Computed values

formula, space group, functional, result
FeCu3Na4O8, P2/m, r²SCAN+U, bulk modulus 83 GPa
ε-tungsten semicarbide (11-21) surface, -, r²SCAN, surface energy 2.49 J/m²